First-principles data

* ordered MoS$_{0.25}$Se$_{1.75}$ (P3m1), substitutional As impurity at the Se site (site 7 of 7), substituted fraction x = 1/21: LDA (remark: doubtful: it includes the strain energy of another functional's geometry) substitution energy 1.49 eV
* vacancy-ordered double perovskite Rb2SnBr6 (Fm-3m), (111) surface, 18.4 Å film: PBEsol surface energy 0.06 J/m2
* CdZn$_{2}$S$_{2}$Se (Imm2), (100) face, 5.9 Å thick film: PBEsol calculated smallest direct gap 1.888 eV
* Ag$_{3}$In$_{2}$Sn (P4/mmm), substitutional Pb impurity at the In site, substituted fraction x = 1/8: r2SCAN density of states within about 0.4 eV of the Fermi level 0.339 states/eV per atom
* cotunnite (PbCl$_{2}$), neutral Cl vacancy (4-fold site), chlorine-rich, 24 atoms/cell: PW91 (remark: doubtful: it includes the strain energy of another functional's geometry) defect formation energy 2.88 eV
* PtNi$_{3}$Si$_{4}$ (Amm2): LDA density of states within about 0.4 eV of the Fermi level 0.276 states/eV per atom
* delta′-NbN (P6$_{3}$/mmc), (10$\bar{1}$0) face, 5.1 Å thick film: LDA surface energy 2.68 J/m2
* BN (P$\bar{6}$m2), 2D sheet, N = 4 layers: vdW-DF-cx (remark: doubtful) ionization energy 5.98 eV
* MgSiO3, (001) film, about 7 Å thick, with Se for the outermost O: PBE calculated smallest direct gap 1.076 eV
* CoPd3Ni2 (C2/m), (100) surface, 19.2 Å film: LDA mean distance to the nearest neighbour 2.520 Å, distance between the film's outermost nuclei 17.26 Å, shortest distance between two atoms 2.447 Å
* B2 MgPd, (110) face, 11.3 Å thick film: PBEsol calculated band gap 0.00 eV
* HfTiO4 (C2/m): PBEsol calculated band gap 2.82 eV; vs observed: HfTiO4 (orthorhombic, Pbcn): optical gap 3.42 eV (film, as deposited, indirect allowed transition, XPS Hf:Ti 0.48:0.52, optical absorption)
* 1T-PdTe$_{2}$, (10$\bar{1}$0) face, 7.0 Å thick film: PBEsol density of states within about 0.2 eV of the Fermi level 0.268 states/eV per atom
* SiC2N4 (Pn-3m): PBE static permittivity 4.6
* H$_{2}$InCrO$_{4}$ (Pm), neutral H self-interstitial, cell size N$_{atoms}$ = 32: PBE largest shift of a host atom 0.214 Å
* Ti4NbN5 (I4/m), (100) surface, 10.2 Å film: PBE surface energy 1.68 J/m2
* ordered AgBr$_{0.75}$Cl$_{0.25}$ (Pm$\bar{3}$m), neutral H interstitial, pure-element reservoirs, 32-atom supercell: PET-OMat-S+D3(BJ) (machine-learned potential) defect formation energy 1.29 eV
* ordered Sn$_{0.25}$Si$_{0.75}$ (P3m1), (11$\bar{2}$0) face, 4.1 Å layer with hydrogen surface passivation: PET-OMAD-S (machine-learned potential) surface energy relative to the bulk and H2 molecules 0.154 J/m²
* ordered Sc$_{0.75}$Al$_{0.25}$N (C2/m), (010) face, 6.2 Å thick film: r2SCAN distance between the film's outermost nuclei 4.673 Å, shortest distance between two atoms 1.863 Å
* CoAl$_{6}$, (100)-oriented film, ≈9-Å-thick layer, film plane {310} in the underlying cubic frame, outermost Al exchanged for Cu: PBE mean distance to the nearest neighbour 2.500 Å, height between the outermost atoms 6.634 Å, distance from a replaced site to the nearest atom of the rest of the film 2.489 Å
* SnGe2Si3N8 (Pm): PBEsol calculated widest gap near the Fermi level 2.412 eV, calculated gap between filled and empty levels 2.412 eV
* Hf$_{3}$SnSe$_{2}$S$_{6}$, neutral S vacancy (next to 2 Hf and 1 Sn) in a sheet, pure-element reservoirs, 36-atom supercell: PBEsol defect formation energy 1.48 eV
* SrRuO$_{3}$ (Cmcm), neutral O vacancy (5-fold site), pure-element reservoirs, 30-atom supercell: r2SCAN (remark: doubtful: it includes the strain energy of another functional's geometry) defect formation energy 3.82 eV
* NiCuAl3 (P3m1), (11-20) surface, 6.2 Å film: SevenNet-l3i5 (machine-learned potential) surface energy 1.34 J/m2
* ordered Ge$_{0.5}$Si$_{2.5}$C (Amm2): PBE (remark: doubtful: it includes the strain energy of another functional's geometry) energy of mixing from Ge3Si5 and C3Si5 in the Amm2 structure 168.3 meV/atom
* Pb$_{4}$SnSe$_{5}$ (R$\bar{3}$m): PBEsol calculated gap between filled and empty levels 0.018 eV
* MgGeN2 (R3m), (11-20) surface, 8.0 Å film: PBEsol electron affinity 4.26 eV
* PdAu3, (111) film, about 9 Å thick, with Cu for the outermost Au: PBEsol mean distance to the nearest neighbour 2.623 Å, height between the outermost atoms 6.748 Å, distance from a replaced site to the nearest atom of the rest of the film 2.585 Å
* ordered Zr$_{0.5}$Ti$_{0.5}$Si (Pmn2$_{1}$), (100) face, 7.5 Å thick film: LDA density of states within about 0.2 eV of the Fermi level 0.614 states/eV per atom
* YSc3InN5 (Cm), neutral Sc vacancy (site 2 of 3), 30-atom cell, from the pure elements: PBE (remark: doubtful: it includes the strain energy of another functional's geometry) defect formation energy 9.07 eV
* Ge3C (P3m1), (11-20) surface, 5.3 Å film: LDA calculated band gap 0.00 eV
* InGaAlN$_{3}$ (P3m1): PET-OMat-S (machine-learned potential) energy of formation -0.56 eV/atom